Relaxed structures from a DFT study of these cases:
- a Si dangling bond (backed by two Si and one O) with added S near the interface of HfO2/SiO2 on Si(001)
- a Si dangling bond (backed by two Si and one O) near the interface of HfO2/SiO2 on Si(001)

They can include metastable forms and reference structures, such as a clean host or a free molecule. Learned potentials proposed many of the starting structures, and made any amorphous part.

A periodic cell (H3Hf33O130SSi122, charge -1), relaxed in r2SCAN:
289
Lattice="10.8885 0 0 0 10.8885 0 1.0762 -0.3654 37.9438" pbc="T T T"
O 2.834 2.733 0.127
Si 4.051 9.304 0.061
O 8.302 8.081 0.179
Si 4.013 3.854 0.28
Si 9.433 9.244 0.264
Si 1.587 1.713 0.39
Si 1.888 6.948 0.396
Si 7.165 6.957 0.477
Si 7.516 1.805 0.559
Si 9.176 3.58 0.607
Si 2.853 10.865 1.448
Si 5.654 2.758 1.626
Si 0.183 8.107 1.559
Si 5.546 8.212 1.603
Si 8.45 0.001 1.699
Si 2.995 5.425 1.732
Si 0.091 2.735 1.836
Si 8.274 5.375 1.789
Si 4.23 1.321 2.895
Si 1.54 9.521 2.921
Si 9.735 6.771 3.007
Si 6.967 9.531 2.975
Si 1.536 4.118 3.07
Si 6.899 4.079 3.139
Si 4.332 6.813 3.069
Si 9.764 1.269 3.172
Si 5.595 0 4.331
Si 2.912 2.685 4.338
Si 2.892 8.175 4.339
Si 8.345 8.153 4.339
Si 8.327 2.682 4.418
Si 0.187 5.464 4.427
Si 0.255 10.804 4.444
Si 5.612 5.458 4.493
Si 6.949 1.333 5.744
Si 1.55 6.831 5.748
Si 4.259 9.522 5.729
Si 9.71 9.479 5.749
Si 1.584 1.34 5.761
Si 4.226 4.054 5.759
Si 9.707 4.067 5.759
Si 7.022 6.814 5.782
Si 2.929 -0.007 7.136
Si 8.34 -0.024 7.08
Si 5.614 2.709 7.105
Si 11.082 2.702 7.108
Si 2.887 5.447 7.1
Si 8.365 5.431 7.141
Si 11.067 8.14 7.129
Si 5.632 8.172 7.114
Si 9.692 1.338 8.452
Si 4.293 1.36 8.499
Si 1.54 4.095 8.467
Si 6.974 4.06 8.475
Si 4.268 6.786 8.468
Si 9.722 6.789 8.513
Si 1.544 9.506 8.475
Si 7.007 9.526 8.479
Si 5.674 0.007 9.848
Si 11.034 -0.041 9.809
Si 8.327 2.688 9.832
Si 2.934 2.766 9.817
Si 5.626 5.426 9.842
Si 2.926 8.158 9.836
Si 11.077 5.424 9.865
Si 8.347 8.159 9.859
Si 1.54 1.361 11.058
Si 9.663 4.066 11.181
Si 1.564 6.802 11.205
Si 6.968 6.796 11.208
Si 4.332 9.517 11.18
Si 7.007 1.341 11.272
Si 4.296 4.088 11.258
Si 9.686 9.518 11.252
Si 2.946 0.069 12.391
Si 11.043 2.639 12.423
Si 5.659 2.713 12.646
Si 8.32 5.443 12.566
Si 2.947 5.499 12.596
Si 5.66 8.165 12.62
Si 11.091 8.158 12.569
Si 8.312 -0.054 12.685
Si 1.512 4.024 13.705
Si 1.649 9.592 13.744
Si 4.26 1.297 13.921
Si 9.767 1.31 13.924
Si 9.715 6.799 13.925
Si 6.994 4.103 14.027
Si 4.236 6.903 14.044
Si 6.986 9.465 14.147
Si 2.61 2.506 15.064
Si 10.921 5.167 15.067
Si 0.543 0.173 15.165
Si 8.712 2.953 15.189
Si 3.263 8.762 15.22
Si 5.079 10.387 15.232
Si 5.835 5.753 15.311
Si 8.229 7.832 15.459
O 1.553 1.38 15.613
O 9.827 4.071 15.678
O 7.047 6.751 15.768
H 0.823 5.795 16.149
O 3.044 3.321 16.405
O 8.169 2.179 16.526
H 5.352 -0.067 16.633
O 11.187 10.244 16.572
O 5.099 5.405 16.725
O 2.481 8.652 16.694
O 8.9 8.089 16.949
Si 1.275 9.362 17.544
O 6.475 3.559 17.897
Si 7.855 2.72 18.019
Si 2.584 3.378 17.956
O 10.022 5.913 17.993
O 1.063 3.979 18.08
Si 5.308 4.652 18.131
Si 9.777 7.504 18.195
O 11.216 8.243 18.228
O 9.223 3.47 18.507
O 2.671 1.895 18.569
O 3.821 4.205 18.638
Si 10.497 4.498 18.653
O 1.952 10.262 18.707
O 7.438 1.513 18.985
O 5.938 5.581 19.3
Si 2.064 0.765 19.537
O 9.001 7.751 19.629
O 0.565 1.289 19.904
O 6.663 10.087 20.003
O 10.725 4.754 20.222
Si 7.529 0.561 20.275
O 9.126 0.276 20.45
Si 6.395 5.206 20.814
O 2.932 0.596 20.884
Si 10.388 1.051 21.072
O 7.839 4.545 21.076
Si 9.206 8.009 21.224
Hf 6.003 8.818 21.341
O 5.294 4.175 21.45
O 6.398 6.681 21.511
O 10.384 8.966 21.575
O 7.079 1.228 21.667
O 3.26 5.775 21.67
Hf 9.725 4.482 21.84
O 10.035 2.437 21.909
O 4.146 8.249 21.854
O 9.33 6.598 22.078
O 7.874 8.592 22.062
O 2.866 3.159 22.179
Si 3.898 4.386 22.206
O 1.554 7.709 22.161
O 11.033 0.294 22.352
Si 3.022 7.207 22.372
O 5.391 10.301 22.597
Hf 3.162 1.051 22.8
Hf 0.697 9.25 23.131
O 11.301 4.828 23.151
Hf 7.598 6.664 23.343
O 2.589 9.971 23.294
Hf 6.588 0.867 23.561
O 4.914 1.979 23.598
O 1.598 1.826 23.736
O 6.482 5.037 23.823
O 3.848 4.627 23.86
Hf 10.443 1.556 23.981
O 8.418 2.001 24.017
O 8.87 4.886 23.954
O 3.362 7.238 24.045
O 5.889 7.648 24.029
Hf 1.854 3.844 24.185
Hf 4.441 9.223 24.15
Hf 10.438 6.051 24.747
O 11.468 7.848 24.667
O 10.646 10.617 24.748
O 8.739 7.474 24.799
O 6.229 10.167 24.915
Hf 7.507 3.629 25.022
Hf 5.054 5.95 24.991
O 3.728 0.35 25.063
O 11.014 3.09 25.269
O 1.394 5.501 25.466
O 6.592 1.696 25.558
Hf 4.554 2.217 25.738
O 2.729 3.027 25.904
O 5.593 4.034 25.931
Hf 2.166 7.338 26.017
O 3.729 8.79 26.044
O 6.708 6.297 26.329
O 3.77 6.049 26.506
O 8.609 9.792 26.536
O 9.807 6.019 26.618
Hf 6.82 -0.233 26.791
Hf 8.309 7.611 26.806
Hf 10.53 10.436 26.808
O 1.472 0.791 26.857
O 8.007 3.786 26.906
O 1.297 9.141 26.875
Hf 3.033 10.489 26.929
O 9.938 1.47 27.041
Hf 0.958 2.732 27.181
O 4.706 0.902 27.359
O 6.508 8.835 27.592
Hf 6.525 4.942 27.909
O 9.99 7.976 28.023
O 1.956 6.924 28.066
O 7.28 1.156 28.204
O 10.406 3.94 28.202
O 2.265 3.819 28.317
Hf 8.89 2.522 28.384
O 4.924 3.69 28.465
Hf 3.398 5.5 28.497
O 8.044 6.198 28.55
Hf 9.979 5.882 28.768
O 5.239 6.415 28.858
O 2.812 9.722 28.879
O 10.644 10.357 28.883
Hf 0.861 8.538 28.989
Hf 5.61 1.894 29.231
O 0.956 1.898 29.335
O 7.325 3.506 29.407
Hf 5.768 8.356 29.443
O 5.421 10.516 29.677
O 3.739 1.528 29.903
O 11.1 6.971 30.113
Hf 2.379 3.009 30.209
O 9.315 1.921 30.266
O 2.902 5.167 30.373
O 7.399 8.211 30.385
Hf 10.931 0.525 30.589
Hf 3.618 10.371 30.561
O 9.565 4.716 30.73
O 0.974 9.398 30.886
O 4.446 8.52 30.968
O 5.873 2.528 31.24
Hf 7.954 3.292 31.404
O 1.959 0.894 31.606
O 1.079 3.723 31.648
Si 10.609 4.548 31.95
O 3.539 3.442 32.041
Si 7.745 8.424 31.954
O 7.053 4.961 32.056
O 9.22 7.883 32.186
Hf 11.214 7.915 32.166
O 9.912 0.119 32.262
O 2.442 7.283 32.321
O 7.498 9.98 32.296
Si 4.845 2.638 32.51
Hf 2.565 5.259 32.467
O 7.838 1.733 32.595
O 11.274 5.862 32.599
O 3.199 9.875 32.74
O 6.551 7.61 32.781
Si 8.437 0.276 32.911
O 4.26 1.158 32.867
Si 2.749 0.519 33.007
O 9.767 3.642 33.039
O 4.726 6.009 32.987
Si 6.381 5.967 33.1
Hf 4.079 8.03 33.15
O 5.433 3.362 33.842
O 11.197 8.729 33.962
O 1.903 0.829 34.304
O 2.383 5.151 34.418
O 8.311 0.11 34.525
O 7.18 5.804 34.504
Si 9.981 3.474 34.712
O 3.303 7.549 34.883
O 11.504 2.925 35.057
O 8.786 2.546 35.219
O 9.208 7.489 35.227
O 3.489 2.559 35.316
O 9.644 4.95 35.253
Si 1.949 2 35.437
Si 5.116 2.835 35.375
Si 10.711 8.13 35.376
Si 7.824 1.262 35.549
O 6.236 1.654 35.507
Si 8.466 6.068 35.471
Si 2.337 6.371 35.478
O 11.726 6.923 35.738
S 5.884 9.38 36.174
O 5.404 3.842 36.627
O 10.794 9.206 36.617
O 1.833 1.305 36.891
O 2.73 5.774 36.938
O 8.225 0.828 37.036
O 7.868 5.938 36.969
H 10.72 3.633 37.214
O 3.935 7.807 37.938

A periodic cell (H3Hf33O130SSi122, net moment 1 μB), relaxed in r2SCAN:
289
Lattice="10.8885 0 0 0 10.8885 0 1.0762 -0.3654 37.9438" pbc="T T T"
O 2.845 2.727 0.148
O 2.891 8.203 0.06
O 8.295 8.101 0.202
Si 4.089 9.31 0.166
Si 4.022 3.854 0.273
Si 9.437 9.256 0.252
Si 1.595 1.713 0.381
Si 1.907 6.964 0.391
Si 7.175 6.96 0.466
Si 7.527 1.814 0.555
Si 9.192 3.585 0.606
Si 2.852 -0.004 1.528
Si 5.664 2.764 1.632
Si 0.188 8.114 1.557
Si 8.455 0.007 1.703
Si 2.998 5.424 1.733
Si 5.58 8.181 1.691
Si 8.288 5.376 1.802
Si 0.098 2.733 1.853
Si 4.253 1.34 2.925
Si 1.531 9.513 2.947
Si 9.744 6.781 3.008
Si 6.99 9.547 3.004
Si 1.546 4.118 3.073
Si 6.904 4.085 3.145
Si 4.318 6.793 3.102
Si 9.764 1.27 3.181
Si 5.606 0.008 4.362
Si 2.917 2.696 4.366
Si 8.331 2.688 4.434
Si 0.189 5.463 4.437
Si 2.888 8.173 4.371
Si 8.362 8.153 4.366
Si 5.62 5.45 4.521
Si 0.252 10.81 4.468
Si 4.264 9.524 5.747
Si 1.589 1.343 5.778
Si 6.961 1.339 5.767
Si 4.234 4.054 5.786
Si 9.712 4.069 5.771
Si 1.549 6.824 5.768
Si 7.028 6.816 5.798
Si 9.718 9.48 5.775
Si 8.347 -0.022 7.105
Si 5.621 2.708 7.132
Si 11.086 2.705 7.128
Si 2.891 5.448 7.125
Si 5.638 8.174 7.134
Si 2.934 -0.005 7.157
Si 8.371 5.431 7.161
Si 11.072 8.138 7.154
Si 9.698 1.342 8.472
Si 4.297 1.36 8.519
Si 1.544 4.095 8.487
Si 6.98 4.062 8.494
Si 4.273 6.788 8.486
Si 9.724 6.789 8.532
Si 1.55 9.506 8.493
Si 7.011 9.528 8.497
Si 11.04 -0.04 9.829
Si 2.939 2.766 9.838
Si 5.678 0.008 9.867
Si 8.331 2.689 9.854
Si 5.631 5.428 9.861
Si 11.08 5.425 9.885
Si 2.931 8.16 9.856
Si 8.35 8.16 9.879
Si 1.545 1.362 11.074
Si 9.667 4.067 11.199
Si 1.567 6.803 11.22
Si 6.972 6.797 11.226
Si 4.337 9.518 11.196
Si 7.01 1.341 11.289
Si 4.301 4.088 11.275
Si 9.69 9.52 11.269
Si 2.951 0.069 12.408
Si 11.047 2.639 12.439
Si 8.323 5.444 12.584
Si 2.95 5.5 12.611
Si 5.664 8.167 12.636
Si 11.095 8.158 12.585
Si 8.315 -0.054 12.702
Si 5.663 2.714 12.664
Si 1.515 4.026 13.716
Si 1.653 9.592 13.756
Si 4.264 1.297 13.937
Si 9.771 1.309 13.935
Si 9.719 6.8 13.939
Si 6.997 4.104 14.042
Si 4.238 6.906 14.054
Si 6.988 9.467 14.162
Si 2.612 2.507 15.077
Si 10.926 5.169 15.082
Si 0.545 0.172 15.178
Si 8.716 2.951 15.202
Si 3.264 8.761 15.234
Si 5.082 10.388 15.249
Si 5.834 5.755 15.323
Si 8.231 7.833 15.471
O 1.554 1.38 15.618
O 9.832 4.07 15.683
O 7.049 6.751 15.771
H 0.832 5.798 16.159
O 3.045 3.329 16.409
O 8.172 2.173 16.531
H 5.358 -0.066 16.649
O 11.188 10.238 16.578
O 5.088 5.414 16.73
O 2.479 8.646 16.701
O 8.903 8.092 16.954
Si 1.275 9.357 17.555
O 6.473 3.566 17.875
Si 7.85 2.722 18.023
Si 2.583 3.38 17.962
O 10.02 5.91 17.986
O 1.06 3.978 18.079
Si 5.305 4.653 18.133
Si 9.776 7.5 18.202
O 11.216 8.238 18.235
O 9.219 3.472 18.508
O 2.673 1.891 18.562
O 3.82 4.205 18.643
Si 10.494 4.498 18.654
O 1.955 10.26 18.71
O 7.419 1.523 18.989
O 5.941 5.579 19.298
Si 2.066 0.766 19.537
O 8.995 7.745 19.629
O 0.568 1.294 19.899
O 6.663 10.085 19.993
O 10.724 4.76 20.22
Si 7.528 0.559 20.269
O 9.128 0.28 20.427
Si 6.392 5.205 20.814
O 2.936 0.597 20.881
Si 10.385 1.052 21.061
O 7.836 4.546 21.076
Si 9.202 8.008 21.224
Hf 6 8.819 21.333
O 5.29 4.173 21.445
O 6.393 6.681 21.508
O 10.38 8.968 21.566
O 7.086 1.22 21.665
O 3.258 5.775 21.665
Hf 9.721 4.483 21.837
O 10.03 2.438 21.901
O 4.144 8.249 21.862
O 9.327 6.599 22.079
O 7.869 8.593 22.059
O 2.86 3.159 22.173
Si 3.894 4.385 22.2
O 1.55 7.71 22.153
O 11.028 0.294 22.343
Si 3.017 7.204 22.367
O 5.386 10.302 22.589
Hf 3.159 1.052 22.797
O 11.297 4.83 23.146
Hf 0.693 9.25 23.122
Hf 7.591 6.663 23.338
O 2.583 9.972 23.289
Hf 6.584 0.866 23.555
O 4.912 1.982 23.593
O 1.593 1.827 23.73
O 6.476 5.035 23.818
O 3.844 4.624 23.855
O 8.865 4.885 23.95
Hf 10.438 1.556 23.968
O 8.413 2.003 24.012
O 3.354 7.234 24.042
O 5.884 7.645 24.027
Hf 4.436 9.219 24.138
Hf 1.85 3.844 24.176
Hf 10.435 6.051 24.738
O 11.465 7.848 24.659
O 10.64 10.618 24.738
O 8.736 7.475 24.791
O 6.223 10.165 24.906
Hf 7.505 3.629 25.014
Hf 5.047 5.949 24.983
O 3.722 0.354 25.056
O 11.007 3.091 25.261
O 1.387 5.5 25.463
O 6.587 1.693 25.555
Hf 4.549 2.22 25.729
O 2.723 3.028 25.899
O 5.591 4.035 25.929
Hf 2.159 7.338 26.009
O 3.722 8.791 26.035
O 6.703 6.297 26.322
O 3.765 6.048 26.503
O 8.605 9.792 26.527
O 9.799 6.018 26.61
Hf 6.818 -0.23 26.776
O 1.463 0.793 26.849
Hf 8.303 7.61 26.792
Hf 10.525 10.437 26.793
O 8.002 3.784 26.902
O 1.289 9.141 26.867
Hf 3.026 10.492 26.912
O 9.931 1.472 27.033
Hf 0.949 2.734 27.164
O 4.698 0.906 27.354
O 6.504 8.833 27.576
Hf 6.517 4.94 27.895
O 9.983 7.971 28.017
O 1.946 6.922 28.064
O 7.274 1.153 28.198
O 10.399 3.938 28.198
O 2.254 3.818 28.314
Hf 8.883 2.52 28.373
O 4.914 3.687 28.456
Hf 3.388 5.499 28.488
O 8.034 6.196 28.545
Hf 9.968 5.881 28.753
O 5.232 6.412 28.85
O 2.794 9.727 28.867
O 10.634 10.356 28.875
Hf 0.849 8.537 28.977
Hf 5.604 1.897 29.213
O 0.946 1.893 29.336
O 7.311 3.498 29.4
Hf 5.769 8.351 29.416
O 5.413 10.506 29.665
O 3.736 1.525 29.901
O 11.083 6.97 30.113
Hf 2.373 3.001 30.197
O 9.301 1.916 30.264
O 2.909 5.153 30.372
O 7.392 8.219 30.38
Hf 3.609 10.373 30.535
Hf 10.918 0.521 30.578
O 9.551 4.707 30.727
O 4.427 8.504 30.932
O 0.957 9.393 30.881
O 5.863 2.527 31.236
Hf 7.943 3.281 31.388
O 1.954 0.889 31.603
O 1.071 3.723 31.639
Si 10.597 4.544 31.941
Si 7.728 8.428 31.948
O 3.52 3.423 32.052
O 7.064 4.957 32.06
Hf 11.189 7.906 32.142
O 9.196 7.877 32.2
O 9.899 0.113 32.258
O 2.42 7.262 32.287
O 7.479 9.978 32.308
Si 4.839 2.632 32.506
Hf 2.541 5.235 32.452
O 7.828 1.734 32.603
O 11.257 5.854 32.604
O 3.207 9.87 32.721
O 6.525 7.611 32.769
Si 8.428 0.275 32.907
O 4.261 1.153 32.884
Si 2.75 0.511 32.995
O 9.773 3.635 33.042
O 4.724 5.985 32.961
Hf 4.068 8.004 33.046
Si 6.377 5.963 33.089
O 5.434 3.357 33.84
O 11.201 8.731 33.946
O 1.914 0.818 34.304
O 2.404 5.18 34.415
O 8.308 0.113 34.528
O 7.184 5.825 34.5
Si 9.988 3.478 34.704
O 3.357 7.587 34.85
O 11.508 2.921 35.066
O 8.785 2.563 35.218
O 9.23 7.49 35.24
O 3.492 2.558 35.333
O 9.654 4.952 35.261
Si 1.954 1.993 35.428
Si 5.119 2.832 35.367
Si 10.733 8.14 35.362
Si 7.833 1.276 35.541
O 6.236 1.648 35.518
Si 8.476 6.073 35.458
Si 2.386 6.418 35.451
O 11.774 6.961 35.744
S 6.046 9.429 36.373
O 5.409 3.837 36.627
O 10.794 9.216 36.613
O 1.844 1.295 36.892
O 2.793 5.824 36.918
O 8.249 0.853 37.031
O 7.87 5.955 36.964
H 10.749 3.65 37.221

A periodic cell (H3Hf33O130SSi122, charge +1), relaxed in r2SCAN:
289
Lattice="10.8885 0 0 0 10.8885 0 1.0762 -0.3654 37.9438" pbc="T T T"
O 2.902 8.21 0.089
O 2.845 2.731 0.173
O 8.293 8.109 0.227
Si 4.105 9.312 0.165
Si 9.438 9.26 0.238
Si 4.023 3.857 0.26
Si 1.594 1.714 0.371
Si 1.914 6.966 0.375
Si 7.53 1.816 0.541
Si 7.175 6.962 0.453
Si 9.199 3.591 0.594
Si 2.857 -0.001 1.541
Si 5.668 2.766 1.633
Si 0.192 8.117 1.555
Si 8.456 0.011 1.703
Si 2.998 5.425 1.735
Si 5.588 8.176 1.709
Si 8.294 5.375 1.804
Si 0.095 2.735 1.858
Si 4.258 1.345 2.923
Si 1.529 9.515 2.946
Si 9.748 6.785 3.001
Si 6.995 9.551 3.002
Si 1.549 4.119 3.067
Si 6.905 4.088 3.142
Si 4.315 6.794 3.103
Si 9.762 1.273 3.181
Si 5.611 0.013 4.37
Si 2.918 2.698 4.374
Si 8.33 2.692 4.443
Si 0.188 5.463 4.439
Si 2.885 8.176 4.381
Si 8.367 8.153 4.373
Si 5.621 5.449 4.527
Si 0.251 10.813 4.474
Si 4.266 9.528 5.747
Si 1.588 1.344 5.779
Si 6.963 1.341 5.771
Si 4.236 4.056 5.789
Si 9.713 4.072 5.772
Si 1.547 6.822 5.769
Si 7.028 6.817 5.798
Si 9.721 9.482 5.777
Si 8.349 -0.02 7.114
Si 5.622 2.71 7.142
Si 11.087 2.707 7.137
Si 2.892 5.448 7.134
Si 5.639 8.176 7.141
Si 2.935 -0.004 7.165
Si 8.371 5.432 7.169
Si 11.072 8.138 7.162
Si 9.699 1.344 8.476
Si 4.296 1.362 8.523
Si 1.545 4.096 8.492
Si 6.981 4.064 8.499
Si 4.275 6.79 8.489
Si 9.723 6.792 8.536
Si 1.551 9.507 8.496
Si 7.011 9.528 8.502
Si 11.041 -0.039 9.838
Si 2.939 2.767 9.848
Si 5.678 0.009 9.877
Si 8.332 2.69 9.865
Si 5.631 5.43 9.871
Si 11.08 5.426 9.893
Si 2.932 8.161 9.865
Si 8.349 8.16 9.889
Si 1.546 1.361 11.08
Si 9.667 4.069 11.204
Si 1.568 6.804 11.224
Si 6.973 6.798 11.233
Si 4.338 9.517 11.201
Si 7.01 1.341 11.296
Si 4.302 4.089 11.281
Si 9.69 9.521 11.274
Si 2.952 0.068 12.42
Si 11.047 2.639 12.45
Si 8.323 5.443 12.599
Si 2.949 5.501 12.619
Si 5.665 8.168 12.648
Si 11.094 8.158 12.594
Si 8.314 -0.055 12.712
Si 5.663 2.715 12.676
Si 1.514 4.029 13.72
Si 1.653 9.59 13.76
Si 4.265 1.297 13.946
Si 9.771 1.307 13.939
Si 9.72 6.8 13.946
Si 6.997 4.103 14.051
Si 4.235 6.909 14.058
Si 6.988 9.468 14.17
Si 2.61 2.511 15.088
Si 10.93 5.17 15.096
Si 0.544 0.169 15.189
Si 8.716 2.946 15.217
Si 3.263 8.763 15.247
Si 5.83 5.755 15.337
Si 5.084 10.392 15.262
Si 8.234 7.833 15.485
O 1.552 1.381 15.611
O 9.835 4.067 15.678
O 7.049 6.751 15.763
H 0.84 5.8 16.168
O 3.04 3.336 16.411
O 8.175 2.163 16.536
O 11.189 10.231 16.579
H 5.366 -0.061 16.659
O 5.078 5.423 16.735
O 2.476 8.642 16.703
O 8.905 8.092 16.958
Si 1.274 9.353 17.569
O 6.474 3.573 17.845
Si 7.844 2.724 18.029
Si 2.579 3.38 17.971
O 10.018 5.907 17.975
O 1.056 3.978 18.076
Si 5.304 4.653 18.138
Si 9.775 7.494 18.212
O 11.216 8.231 18.236
O 9.216 3.472 18.501
O 2.672 1.886 18.552
O 3.821 4.202 18.644
Si 10.492 4.498 18.66
O 1.958 10.261 18.71
O 7.397 1.533 18.993
O 5.948 5.575 19.296
Si 2.068 0.768 19.541
O 8.989 7.737 19.629
O 0.57 1.296 19.895
O 6.662 10.084 19.987
O 10.721 4.766 20.22
Si 7.525 0.558 20.268
O 9.129 0.288 20.403
Si 6.394 5.206 20.817
O 2.942 0.597 20.878
Si 10.382 1.054 21.054
O 7.837 4.544 21.07
Si 9.2 8.009 21.226
Hf 5.998 8.823 21.334
O 5.29 4.173 21.44
O 6.395 6.683 21.504
O 10.382 8.968 21.551
O 7.093 1.214 21.667
O 3.258 5.773 21.66
Hf 9.718 4.483 21.841
O 10.027 2.439 21.892
O 4.143 8.248 21.856
O 9.326 6.601 22.079
O 1.549 7.71 22.145
O 7.869 8.597 22.058
O 2.861 3.157 22.169
Si 3.894 4.384 22.197
O 11.019 0.293 22.336
Si 3.016 7.204 22.362
O 5.381 10.306 22.587
Hf 3.161 1.052 22.799
O 11.297 4.832 23.142
Hf 0.691 9.249 23.114
Hf 7.589 6.666 23.339
O 2.58 9.972 23.284
Hf 6.583 0.865 23.556
O 4.912 1.984 23.592
O 1.59 1.827 23.724
O 6.475 5.036 23.814
O 3.842 4.624 23.851
O 8.865 4.885 23.945
Hf 10.435 1.555 23.962
O 8.411 2.005 24.009
O 3.351 7.233 24.037
O 5.881 7.646 24.023
Hf 4.432 9.219 24.134
Hf 1.848 3.844 24.171
Hf 10.434 6.051 24.734
O 11.464 7.847 24.652
O 10.638 10.617 24.732
O 8.736 7.476 24.789
O 6.22 10.164 24.903
O 3.718 0.356 25.05
Hf 7.504 3.629 25.01
Hf 5.044 5.949 24.978
O 11.005 3.092 25.254
O 1.386 5.5 25.461
O 6.587 1.692 25.555
Hf 4.548 2.223 25.726
O 2.72 3.028 25.894
O 5.59 4.036 25.925
Hf 2.157 7.338 26.002
O 3.719 8.791 26.03
O 6.702 6.296 26.317
O 3.763 6.049 26.5
O 8.604 9.79 26.523
O 9.796 6.015 26.607
Hf 6.818 -0.232 26.771
O 1.46 0.794 26.846
Hf 8.301 7.609 26.787
Hf 10.523 10.439 26.785
O 8 3.782 26.9
O 1.284 9.14 26.862
Hf 3.023 10.494 26.904
O 9.929 1.472 27.027
Hf 0.945 2.735 27.155
O 4.693 0.906 27.351
O 6.505 8.829 27.571
Hf 6.513 4.939 27.889
O 9.979 7.967 28.015
O 1.94 6.919 28.06
O 7.271 1.15 28.196
O 10.395 3.935 28.197
O 2.249 3.815 28.311
Hf 8.879 2.518 28.366
O 4.909 3.683 28.45
Hf 3.382 5.498 28.48
O 8.03 6.192 28.543
Hf 9.964 5.879 28.745
O 5.227 6.409 28.846
O 2.788 9.725 28.859
O 10.629 10.354 28.87
Hf 0.845 8.535 28.968
Hf 5.6 1.896 29.202
O 0.942 1.891 29.337
O 7.305 3.494 29.396
Hf 5.77 8.346 29.406
O 5.407 10.496 29.656
O 3.735 1.521 29.902
O 11.076 6.97 30.113
Hf 2.371 2.996 30.19
O 9.293 1.912 30.262
O 2.908 5.151 30.37
O 7.391 8.219 30.378
Hf 3.604 10.369 30.522
Hf 10.913 0.519 30.57
O 9.546 4.7 30.729
O 4.423 8.496 30.925
O 0.956 9.391 30.875
O 5.863 2.519 31.234
Hf 7.939 3.274 31.378
O 1.953 0.886 31.602
O 1.07 3.721 31.637
Si 10.595 4.54 31.938
Si 7.723 8.429 31.945
O 3.518 3.419 32.052
O 7.067 4.952 32.061
Hf 11.182 7.901 32.124
O 9.19 7.878 32.208
O 9.898 0.109 32.258
O 2.414 7.256 32.28
O 7.473 9.979 32.311
Hf 2.535 5.229 32.438
Si 4.837 2.628 32.499
O 7.829 1.738 32.614
O 11.253 5.85 32.604
O 3.212 9.868 32.718
O 6.52 7.61 32.767
Si 8.427 0.275 32.902
O 4.261 1.156 32.898
Si 2.751 0.507 32.989
O 9.78 3.63 33.047
O 4.723 5.979 32.956
Hf 4.068 7.998 33.016
Si 6.375 5.961 33.081
O 5.434 3.355 33.837
O 11.209 8.725 33.939
O 1.918 0.814 34.305
O 2.405 5.181 34.412
O 8.31 0.112 34.528
O 7.185 5.827 34.497
Si 9.993 3.478 34.7
O 3.37 7.596 34.845
O 11.511 2.921 35.078
O 8.794 2.566 35.234
O 3.495 2.555 35.35
O 9.658 4.95 35.269
O 9.238 7.488 35.251
Si 10.743 8.136 35.35
Si 1.956 1.991 35.42
Si 5.121 2.829 35.356
Si 8.48 6.071 35.445
Si 2.398 6.426 35.433
Si 7.838 1.28 35.53
O 6.239 1.648 35.526
O 11.789 6.97 35.76
S 6.094 9.424 36.402
O 5.41 3.835 36.624
O 10.792 9.218 36.608
O 1.846 1.292 36.893
O 2.814 5.833 36.907
O 8.248 0.851 37.027
O 7.871 5.958 36.96
H 10.771 3.669 37.221
